Calculated properties

1. cubic AlAs (F-43m), boron on the aluminum sublattice at the As-core 30° Shockley partial dislocation, Burgers vector 1/6⟨112⟩, line along ⟨110⟩, glide plane (111), core structure: glide set, with its core atoms paired along the line, one defect per 16.1 Å of line: DFT-r2SCAN nearest-neighbor distance of B at the dislocation core, charge state 0 2.12 Å, Loewdin partial charge of the boron atom at the dislocation core, for overall defect charge 0 -0.35 e, lowest-energy site to core center distance (q = 0) 6.6 Å, ΔV/V (Voronoi) of its most favorable site in the clean core (q = 0) -2.7 %